DFT results

gallium monophosphide, phosphorus vacancy adjacent to a hydrogen interstitial (V_{P}–Hᵢ), charge -1, spin 1/2, about Cs symmetry, nucleus: P with 4 Ga at 2.35 to 2.40 Å, 2.4 Å from the atom with the most spin by HSE06 (remark: the isotropic part lacks core polarization) => ³¹P A-tensor principal component of least magnitude 178 MHz, intermediate-magnitude principal value of the ³¹P hyperfine tensor 182 MHz, strongest principal phosphorus-31 hyperfine coupling 239 MHz
sinoite (disilicon dinitride oxide), boron dopant on a silicon site adjacent to a phosphorus dopant on a silicon site (B_{Si}–P_{Si}), charge -1, spin 1/2, about C1 symmetry, nucleus: P with 1 O at 1.65 Å and 3 N at 1.68 to 1.74 Å, part of the defect and with the most spin by HSE06 (remark: this charge is never the stable one; the isotropic part lacks core polarization) => ³¹P A-tensor principal component of least magnitude 1484 MHz, intermediate-magnitude principal value of the ³¹P hyperfine tensor 1491 MHz, strongest principal phosphorus-31 hyperfine coupling 1855 MHz